Formula  System  Functional  Remark  Dopant segregation energy referenced to the film's central layers (negative when segregation is favoured) [eV per Si]
slab model of the orthorhombic Pca21 Hf0.5Zr0.5O2 (010) surface (free-standing, 6 cation layers)  polar axis c, Hf and Zr in alternate planes, 2×1 cell, bare, doped with 1 Si for Hf per 53 Å² cell, dopants in the outermost cation layer  r2SCAN+rVV10  this method missed its lab check  -1.041
freestanding (101)-oriented tetragonal HfO2 (P42/nmc) thin film with a thickness of 6 cation layers  indexed on a 3.6 × 3.6 × 5.2 Å cell, with 2 H2O taken up on each face, doped with 1 Si for Hf per 45 Å² cell, dopants in the second cation layer at the face with the lower vacuum level before doping  r2SCAN+rVV10  this method missed its lab check  -0.427